YAu8In2 [C2/m]
functional: DFT-r2SCAN
mean Bader charge on yttrium atoms: 1.86 e
mean Bader charge on gold atoms: -0.43 e
mean Bader charge on indium atoms: 0.80 e

orthorhombic LuCrO$_3$
functional: r2SCAN+U
mean Bader charge on lutetium atoms: 2.21 e
mean Bader charge on chromium atoms: 1.85 e
mean Bader charge on oxygen atoms: -1.35 e

LiAuO$_2$ [I4$_1$22, tetragonal]
functional: DFT-r2SCAN
mean Bader charge on lithium atoms: 0.90 e
mean Bader charge on gold atoms: 1.11 e
mean Bader charge on oxygen atoms: -1.01 e

K2ScCrSe4 [P2/m]
functional: r2SCAN+rVV10
mean Bader charge on potassium atoms: 0.78 e
mean Bader charge on scandium atoms: 1.82 e
mean Bader charge on chromium atoms: 1.31 e
mean Bader charge on selenium atoms: -1.17 e

Li$_2$Sr$_3$Tl [P$\bar{3}$m1, trigonal]
functional: DFT-r2SCAN
mean Bader charge on strontium atoms: 1.11 e
mean Bader charge on thallium atoms: -3.27 e

La$_3$Au$_7$Ge$_4$ [C2/m, monoclinic]
functional: DFT-r2SCAN
mean Bader charge on lanthanum atoms: 1.65 e
mean Bader charge on gold atoms: -0.65 e
mean Bader charge on germanium atoms: -0.09 e

CaSnGeO$_5$ [C2/c, monoclinic]
functional: DFT-r2SCAN
mean Bader charge on calcium atoms: 1.65 e
mean Bader charge on tin atoms: 2.63 e
mean Bader charge on germanium atoms: 2.45 e
mean Bader charge on oxygen atoms: -1.35 e

BaRu$_6$O$_{12}$ [P4/n, tetragonal]
functional: DFT-r2SCAN
mean Bader charge on barium atoms: 1.68 e
mean Bader charge on ruthenium atoms: 1.74 e
mean Bader charge on oxygen atoms: -1.01 e

Ba7SiO4(BO3)3Br [P63mc]
functional: DFT-r2SCAN
mean Bader charge on barium atoms: 1.61 e
mean Bader charge on silicon atoms: 3.28 e
mean Bader charge on boron atoms: 2.37 e
mean Bader charge on oxygen atoms: -1.61 e
mean Bader charge on bromine atoms: -0.78 e

AgMnF4·4H2O [P21/m]
functional: r2SCAN+U+rVV10
mean Bader charge on silver atoms: 0.75 e
mean Bader charge on manganese atoms: 2.01 e
mean Bader charge on oxygen atoms: -1.23 e
mean Bader charge on hydrogen atoms: 0.66 e
mean Bader charge on fluorine atoms: -0.77 e

C$_{10}$H$_{12}$AgAsF$_6$N$_4$ [C2/c, monoclinic]
functional: r2SCAN+rVV10
mean Bader charge on silver atoms: 0.58 e
mean Bader charge on carbon atoms: 0.30 e
mean Bader charge on arsenic atoms: 3.26 e
mean Bader charge on nitrogen atoms: -1.28 e
mean Bader charge on hydrogen atoms: 0.21 e
mean Bader charge on fluorine atoms: -0.71 e

BaCoRhAs$_2$ [I$\bar{4}$m2, tetragonal]
functional: DFT-r2SCAN
mean Bader charge on barium atoms: 1.32 e
mean Bader charge on cobalt atoms: 0.25 e
mean Bader charge on rhodium atoms: -0.38 e
mean Bader charge on arsenic atoms: -0.60 e

YMnGa$_4$ [Pmma, orthorhombic]
functional: DFT-r2SCAN
mean Bader charge on yttrium atoms: 1.60 e
mean Bader charge on manganese atoms: -0.06 e
mean Bader charge on gallium atoms: -0.39 e

ordered Sn$_{0.8}$Ge$_{0.2}$Te$_{0.8}$Se$_{0.2}$ [R3m, rhombohedral]
functional: r2SCAN+rVV10
mean Bader charge on tin atoms: 0.71 e
mean Bader charge on germanium atoms: 0.51 e
mean Bader charge on tellurium atoms: -0.63 e
mean Bader charge on selenium atoms: -0.82 e

ScWN$_3$ [P2$_1$/m, monoclinic]
functional: DFT-r2SCAN
mean Bader charge on scandium atoms: 1.98 e
mean Bader charge on tungsten atoms: 2.56 e
mean Bader charge on nitrogen atoms: -1.51 e

VCl$_2$F [C2/m, monoclinic]
functional: r2SCAN+U+rVV10
mean Bader charge on vanadium atoms: 1.91 e
mean Bader charge on chlorine atoms: -0.59 e
mean Bader charge on fluorine atoms: -0.74 e